Task: estimate the DFT (r2SCAN) result for the (11-20) surface of ordered MgSe0.5Te0.5 [P3m1] (6.6 Å thick film).
Answer: ionisation energy 6.05 eV

Q: What does DFT-PBEsol give for the (11-20) surface of K4HgP2 [R-3m] (5.6 Å thick film)?
A: The ionisation energy is 2.14 eV.

Task: estimate the DFT (LDA) result for an atomically thin sheet of 1T-palladium diselenide [P-3m1] (1-layer).
Answer: ionisation energy 5.64 eV

Q: What does DFT (r2SCAN) give for the (010) surface of Sr2InNbO6 [P2_1/c] (5.8 Å thick film)?
A: The ionisation energy is 5.10 eV.

Q: What does DFT (r2SCAN) give for the (010) surface of ordered CdS0.4Se0.2Te0.4 [Cm] (4.3 Å thick film)?
A: The ionisation energy is 5.92 eV.

Q: What does hybrid DFT (HSE06) give for a sheet of SiTe?
A: The ionisation energy is 4.88 eV.

Q: What does DFT (r2SCAN) give for the (11-20) surface of ordered Cd0.25Zn0.75S0.5Te0.5 [P3m1] (4.1 Å thick film)?
A: The ionisation energy is 5.98 eV.

Task: estimate the GAM result for the (100) surface of ordered GaAs0.4Sb0.6 [I-4m2] (4.2 Å thick film).
Answer: ionisation energy 4.63 eV

Q: What does DFT-PBEsol give for the (010) surface of Cd4HgS3Se2 [R3m] (6.3 Å film)?
A: The ionisation energy is 5.70 eV.

Task: estimate the DFT (LDA) result for a (010) film of CaZrO3 (about 10 Å thick (on the ordered crystal's own axes)).
Answer: ionisation energy 3.52 eV

Q: What does N12-SX give for the (100) surface of Pb4SnSSe4 [I4/m] (9.5 Å thick film)?
A: The ionisation energy is 4.68 eV.

Q: What does DFT (r2SCAN) give for the (100) surface of BiAs3Se6 [P2_1/m] (21.9 Å thick film)?
A: The ionisation energy is 5.34 eV.